Computed values

Q: What does r²SCAN give for CuGa₂Si₂ [P6₃/mmc, #194]?
A: The theoretical density is 4.66 g/cm³, the decomposition energy (negative if stable) is 224 meV per atom, the cohesion energy is 3.62 eV/atom and the DOS at EF is 0.26 per eV per atom.

Q: What does r²SCAN give for Be₁₃Si₂P₆ [I-43m, #217]?
A: The theoretical density is 2.20 g/cm³, the decomposition energy (negative if stable) is 100 meV per atom and the cohesion energy is 3.92 eV/atom.

Task: estimate the r²SCAN result for Sc₂MoO₅ [P2₁/c, #14].
Answer: theoretical density 4.87 g/cm³, decomposition energy (negative if stable) 50 meV per atom, cohesion energy 6.64 eV/atom and DOS at EF 0.07 per eV per atom

Task: estimate the r2SCAN+rVV10 result for Sc₂MnAlBi [P4/nmm, #129].
Answer: theoretical density 5.73 g/cm³, decomposition energy (negative if stable) 113 meV per atom, cohesion energy 4.11 eV/atom and DOS at EF 0.34 per eV per atom

Task: estimate the r2SCAN+rVV10 result for Na₄LiV₂MnH₁₂ [P4/mmm, #123].
Answer: theoretical density 2.19 g/cm³, cohesion energy 2.60 eV/atom and DOS at EF 0.291 per eV per atom

Task: estimate the r²SCAN result for InReO4 [I41md].
Answer: theoretical density 8.48 g/cm³, decomposition energy (negative if stable) 105 meV per atom and cohesion energy 5.22 eV/atom

Q: What does r²SCAN give for GdNbSiN4 [P21/c]?
A: The theoretical density is 6.14 g/cm³, the decomposition energy (negative if stable) is -12 meV per atom and the cohesion energy is 6.34 eV/atom.

Q: What does r²SCAN give for Mn2BiSb [Pmmn]?
A: The theoretical density is 7.96 g/cm³, the decomposition energy (negative if stable) is -3 meV per atom, the cohesion energy is 2.96 eV/atom and the DOS at EF is 0.41 per eV per atom.